When Ba5Al2Se8 (Cmce) is calculated with r²SCAN+rVV10, the Bader partial charge averaged over Ba sites is 1.46 e, the Bader partial charge averaged over Al sites is 2.22 e and the Bader partial charge averaged over Se sites is -1.47 e.

When Zn2AgBa (Pmmn, No. 59) is calculated with r²SCAN, the density of states at the Fermi level is 0.51 per eV per atom.

We ran r²SCAN on AlAu5Cu2 (Pbam, No. 55) and found that its plasma energy is 6.84 eV, its rms electron group velocity at E_F is 10.1 ×10⁵ m/s, its ρ_0λ product is 11.1 ×10⁻¹⁶ Ω m², its lowest Drude plasma frequency is 6.70 eV, its ω_p,max is 7.12 eV and its product of resistivity and electron mean free path along the most favourable axis is 10.5 ×10⁻¹⁶ Ω m².

When Ta2Ac3O2N5 (I4/mmm, No. 139) is calculated with HSE, the calculated band-gap energy is 1.28 eV.

We ran r²SCAN on PtIrSrGe2 (P4/nmm, No. 129) and found that its bare intraband plasma frequency ħω_p is 4.03 eV, its minimum unscreened plasma energy over polarizations is 2.67 eV, its energy of the lowest-lying plasmon is 13.79 eV, its localized surface plasmon resonance quality factor −ε_1/ε_2 at 633 nm is 0.31, its absorptance averaged over the solar spectrum in the opaque limit is 42 % and its visible light transmittance of a 10 nm film is 29 %.

When C5H6N4O3 (P2_1/c, No. 14) is calculated with r²SCAN+rVV10, the energy spacing of the two uppermost valence bands is 0.00 eV.

We ran r²SCAN+rVV10 shifted to the HSE06 gap on AcIn2RbCl6 (R3, No. 146) and found that its optical absorption edge at 1 μm⁻¹ (direct transitions only) is 4.28 eV, its calculated onset–gap separation (E_onset − E_gap) is 0.13 eV, its optical absorption edge at 10 μm⁻¹ (direct transitions only) is 4.47 eV, its α_dir(589 nm) is 0.00 per μm and its ideal solar cell efficiency η (thickness L = 0.5 μm, direct absorption) is 0.0 %.

When Pd3Sr2O8 (C2/m, No. 12) is calculated with r²SCAN shifted to the HSE06 gap, the refractive index at 589 nm normal to the bc plane is 2.36, the refractive index for 589 nm light polarised parallel to the c-axis is 2.62 and the index of refraction along b at a wavelength of 589 nm is 2.63.

When IrNa2K3O6 (C2/m, No. 12) is calculated with r²SCAN, the J_s is 0.14 T and the P(E_F) is 100 %.

We ran r²SCAN on Ni3Pt4Sb (I4/mmm) and found that its J_s is 0.31 T and its P(E_F) is -62 %.

We ran HSE on TmSeO3F (P2_1/c, No. 14) (remark: 4f levels left out) and found that its calculated band-gap energy is 5.86 eV.

When Y4Ge2N (I4/mmm, No. 139) is calculated with r²SCAN, the E_form is -1.15 eV atom⁻¹.

When TiPrNaO4 (P4/nmm, No. 129) is calculated with r²SCAN, the Ti quadrupolar coupling constant C_Q (absolute value) is 14.6 MHz and the maximum titanium nuclear quadrupole resonance (NQR) frequency is 3.13 MHz.

We ran r²SCAN+rVV10 on RhPt2Te6 (P-31m, No. 162) and found that its incompressibility is 60 GPa.

We ran r²SCAN on ScMgCuAg (F-43m) (remark: metallic, and in good metals electrons carry most of the heat) and found that its B/G ratio is 2.36, its longitudinal wave velocity is 4.80 km s⁻¹, its transverse wave speed c_T is 2.50 km s⁻¹, its average elastic wave velocity v_m is 2.79 km s⁻¹, its characteristic Debye temperature Θ is 320 K and its theoretical minimum κ_L is 0.81 W/(m·K).

When Mn6MgP4 (P-6m2, No. 187) is calculated with r²SCAN, the cell volume per atom is 12.8 Å³/atom.